Formula; Space group; Case; Method; Result
Mg2Pt5Sb; Pbam; neutral He interstitial, 32-atom cell; PBEsol; density of states within about 0.4 eV of the Fermi energy 0.348 states/eV per atom
Ag8Al; I4/mmm; -; PBEsol; density of states within about 0.4 eV of the Fermi energy 0.281 states/eV per atom
Sc-Ru-Ni-Ga compound Sc4Ru2NiGa; R-3m; neutral V_Ga defect, supercell of 32 atoms; PBEsol; density of states within about 0.4 eV of the Fermi energy 0.543 states/eV per atom
manganese rhodium phosphide MnRhP; P-62m; As_P defect (next to 3 Mn and 6 Rh), substitution level 1/9; r2SCAN; "density of states within about 0.4 eV of the Fermi energy 0.439 states/eV per atom; spin polarization near EF -29.54 %; total magnetic moment per cell 29.77 μB; largest local spin magnetic moment μ_spin 3.705 μB"
antiperovskite Sc3InN; -; Sr_In defect, substitution level 1/8; r2SCAN; density of states within about 0.4 eV of the Fermi energy 0.662 states/eV per atom
Y-Ni-In compound Y6NiIn2; P-62m; Ta_Y defect (14-fold site), substitution level 1/18; BLYP; density of states within about 0.4 eV of the Fermi energy 1.281 states/eV per atom
Si8Ge5Sn3; P1; neutral V_Si defect (site 6 of 8), supercell of 32 atoms; HSE06; density of states within about 0.4 eV of the Fermi energy 0.139 states/eV per atom
TaPt3S4Se4; P3m1; -; r2SCAN; density of states within about 0.4 eV of the Fermi energy 0.201 states/eV per atom
In2GaTe2Se; I4mm; neutral Se_Ga defect, supercell of 30 atoms; LDA; density of states within about 0.4 eV of the Fermi energy 0.411 states/eV per atom
vanadium gold sulfide V2AuS4; Imm2; -; rSCAN; density of states within about 0.4 eV of the Fermi energy 0.591 states/eV per atom
magnesium rhodium carbide Mg2Rh6C; Fm-3m; P_C defect, substitution level 1/4; r2SCAN+SOC; density of states within about 0.4 eV of the Fermi energy 0.758 states/eV per atom
Ti-W compound TiW7; P4/mmm; -; SG4; density of states within about 0.4 eV of the Fermi energy 0.430 states/eV per atom
Cu3Au-type PtNi3; -; Bi_Pt defect, substitution level 1/8; PBEsol; "density of states within about 0.4 eV of the Fermi energy 1.543 states/eV per atom; spin polarization near EF -44.85 %; largest local spin magnetic moment μ_spin 0.636 μB"
Mg-Zr-In-Pb compound Mg2Zr4In9Pb; P1; distant dopant pair; HSE06; density of states within about 0.4 eV of the Fermi energy 0.405 states/eV per atom
Au6Cu3Ga2; P-1; neutral Au-on-Ga antisite, 33-atom cell; PBEsol; density of states within about 0.4 eV of the Fermi energy 0.294 states/eV per atom
Y4SiGeTe2; P2/m; -; LDA; density of states within about 0.4 eV of the Fermi energy 0.244 states/eV per atom